DFT results

orthorhombic ordered Sn0.25Si0.75 (No. 51), -3% uniaxial strain along [001]; rSCAN; N(E) within ~0.2 eV of EF: 0.098 states/eV per atom
tetragonal Cu2Co2PtNi (No. 123); PET-OMat-S (machine-learned potential); elastic stiffness coefficient c44: 121.6 GPa; Voigt-Reuss-Hill Poisson ratio ν_VRH: 0.302; polycrystalline P-wave velocity: 5.019 km/s; polycrystalline shear wave velocity: 2.673 km/s; elastic Debye temperature θD: 387.6 K
cubic IrPt (No. 221); DFT-HSE06 (remark: without LO-TO splitting); top zone-centre optical mode: 144 cm-1
Ti3NbSi8 (Cm); MACE-MPA-0 (machine-learned potential); polycrystalline shear wave velocity: 4.677 km/s; elastic Debye temperature θD: 633.4 K
rhombohedral TiSi3C4 (No. 160); optB88-vdW (remark: doubtful: it includes the strain energy of another functional's geometry); formation energy: -0.25 eV per atom
L12 TiCo3 (Pm-3m), -2.4% biaxial strain in the (111) plane; MEAM (force field) (remark: without LO-TO splitting); top zone-centre optical mode: 306 cm-1
orthorhombic AuRhF4 (No. 65); optB88-vdW (remark: doubtful: it relaxed to a cell whose proportions differ from the given one's by over 8%); atomic volume: 15.1 A^3/atom
Cu3Au-type PtNi3, +1.5% biaxial strain in the (001) plane; MEAM (force field); softest optical mode frequency at q = 0 (negative if unstable): 152.4 cm-1
2H-niobium(IV) selenide, +1.5% biaxial strain in the (0001) plane; HSE06+D3(BJ); N(E) within ~0.2 eV of EF: 0.764 states/eV per atom; E_strain: 6.533 meV atom⁻¹; mean biaxial stress (tension positive): 3.181 GPa
tetragonal PdPb2 (No. 140); DFT-r2SCAN (remark: without LO-TO splitting); top zone-centre optical mode: 136 cm-1
BaIn2O4 (Fd-3m); r2SCAN+D3(BJ); static εr: 10.5
monoclinic Hf2NiS4 (No. 8); DFT-HSE06; atomic volume: 19.1 A^3/atom
Ta6O (C2/m), +1.2% biaxial strain in the (001) plane; DFT-PBEsol; softest optical mode frequency at q = 0 (negative if unstable): 97.30 cm-1
tetragonal barium diselenide (BaSe2) (No. 140), on the lattice of CaSe2; DFT-r2SCAN; mean nearest-neighbour (NN) spacing: 2.573 Å; average nearest-neighbor distance at the 8-coordinate Ba site: 3.095 Å
cubic Ba6In2ON (No. 225); DFT-HSE06 (remark: doubtful: the cell and its end members may not have kept one structure); ΔH_mix relative to Ba3InO (Pm-3m) and Ba3InN (Pm-3m): -25.99 meV atom⁻¹
orthorhombic Ga4BSb5 (No. 44); PET-OMAD-S (machine-learned potential); G_VRH: 30.42 GPa; Hill-averaged Young's modulus: 77.00 GPa; Voigt-Reuss-Hill Poisson ratio ν_VRH: 0.266; Vickers hardness (empirical model): 4.593 GPa; polycrystalline P-wave velocity: 4.075 km/s; polycrystalline shear wave velocity: 2.302 km/s
tetragonal HgInGaTe4 (No. 82); DFT-PBEsol; me*: 0.07 m0
cubic perovskite YAlO3 (Pm-3m); SevenNet-l3i5 (machine-learned potential); polycrystalline P-wave velocity: 8.285 km/s; polycrystalline shear wave velocity: 4.819 km/s; elastic Debye temperature θD: 731.9 K [experimental value: YAlO3 (perovskite structure, Pnma): longitudinal speed of sound 8.12 km/s (polycrystal), transverse speed of sound 4.57 km/s (polycrystal)]
rhombohedral NiPtF6 (No. 148); BLYP; largest atomic spin magnetic moment: 1.640 μ_B
MoFe2ScN (P4/mmm); DFT-PBEsol (remark: not the ground state); atomic volume: 12.2 A^3/atom
cubic VCo (No. 221); MS-B86bl; formation energy: -0.23 eV per atom
tetragonal W2Mo2Si7Ge (No. 107); DFT (LDA) (remark: doubtful: it includes the strain energy of another functional's geometry); formation energy: -0.45 eV per atom
orthorhombic Sc2BiSbO8 (No. 71); TASK; hole eff. mass (directional harmonic avg.): 1.689 m0
LaCoNiGa5 (Imm2); BLYP; atomic volume: 18.5 A^3/atom
monoclinic SnGeSeTe (No. 11); r2SCAN+rVV10; atomic volume: 28.2 A^3/atom
monoclinic Pb4AsI5 (No. 12); DFT-HSE06; unit cell dimension a: 20.18 Å; b lattice parameter: 4.542 Å; cell parameter along the c axis: 9.135 Å; crystallographic density Dx: 6.267 g cm⁻³; mean nearest-neighbour (NN) spacing: 3.132 Å; cell angle beta (conventional cell): 103.1 degrees
tetragonal Nb2Ru (No. 140), on the lattice of Nb2Fe; DFT-PBEsol; N(E) within ~0.2 eV of EF: 0.997 states/eV per atom
monoclinic N2S3O (No. 9); rVV10 (remark: without LO-TO splitting); top zone-centre optical mode: 1020 cm-1
orthorhombic Nb2Pd3 (No. 71), +3% uniaxial strain along [010]; DFT-r2SCAN (remark: without LO-TO splitting); top zone-centre optical mode: 199 cm-1
monoclinic Al3PAsSb (No. 8); PET-OMAD-S (machine-learned potential); G_VRH: 35.29 GPa; Hill-averaged Young's modulus: 89.68 GPa; Voigt-Reuss-Hill Poisson ratio ν_VRH: 0.271; Vickers hardness (empirical model): 5.329 GPa; polycrystalline P-wave velocity: 5.596 km/s; polycrystalline shear wave velocity: 3.139 km/s
rhombohedral TaNb2WO6 (No. 146); r2SCAN+D3(BJ)-ATM; formation energy: -2.16 eV per atom
monoclinic CaGeTe2 (No. 12); GLLB-SC; computed bandgap energy: 2.53 eV